formula & space group & functional & remark & ΔE$_{mix}$ vs. Cmmm YTaO$_4$ and Cmmm YNbO$_4$ [meV atom⁻¹] \\
\hline
Y$_2$TaNbO$_8$ & Immm, #71 & MACE-MPA-0 (machine-learned potential) & doubtful: the cell and its end members may not have kept one structure & -1.225 \\